Calculated properties

formula	symmetry	case	theory	result	experiment
Be10B3C2	No. 139	-	r2SCAN	cell volume per atom 7.4 A^3/atom	-
RhO(OH)	Pmn21	-	PBE+D3	cell volume per atom 8.3 A^3/atom	-
Li2Mg5B4N8	No. 5	-	r2SCAN	mass density 1.88 g/cm3; E_coh per atom 4.97 eV per atom	-
Na2BeSiO4	No. 82	-	r²SCANh	formation energy per atom -2.69 eV per atom	-
Y2O2Se	P-3m1	-	r2SCAN	G-modulus 68 GPa; elastic modulus 170 GPa	-
Cs2CoF4	No. 139	-	r2SCAN	maximum magnetic moment on an individual atom 2.51 μB; saturation magnetization 0.00 T; energetic preference for ferromagnetism over the lowest-lying alternative ordering -89 meV per magnetic atom	-
PbCl4	No. 59	-	PBE	formation energy per atom -0.70 eV per atom	-
szmikite (MnSO4·H2O)	-	transition: Néel	r²SCAN+U fit to orders	MFA antiferromagnetic transition temperature T_N by energy-mapping analysis 23 K; Curie-Weiss temperature from energy mapping -25 K; width of the magnon spectrum from mapping the energies of magnetic orders onto a spin model 2 meV; spin-wave velocity v_sw from exchange constants fitted to different magnetic orders 1.2 km s⁻¹	Curie-Weiss temperature = -26 K (powder, magnetic susceptibility)